Simulation summary

Formula & Case & Method & Remark & Result \\
\hline
OH adsorbed on hydroxylated tetragonal SrTiO3(001), SrO-ended, with 3.3 OH that bridge two Sr and 3.3 lattice OH per nm² & molecularly adsorbed at 0.83 per nm² & r2SCAN+rVV10 & the real surface's reconstruction is left out; the surface is metastable, as it has a lower form & deformation energy of the surface 0.47 eV; deformation energy of the adsorbate 0.00 eV; interaction energy of the deformed adsorbate and surface -1.99 eV; nonlocal dispersion term of the adsorption energy -0.10 eV; zero-point energy change on adsorption 0.13 eV; highest harmonic wavenumber of the adsorbate 3596 cm-1 \\
alpha-quartz silicon(IV) oxide & pair made of a substitutional carbon impurity at the oxygen site and a substitutional germanium impurity at the silicon site, ground-state configuration in each charge state & DFT (r2SCAN) & its two charges lie on unlike sites or axes; not checked against measurements & transition level above valence band (-1/-2) 4.87 eV; pressure coefficient of the transition level's height above the valence band (-1/-2) -14 meV/GPa; pressure coefficient of the transition level's depth below the conduction band (-1/-2) 107 meV/GPa \\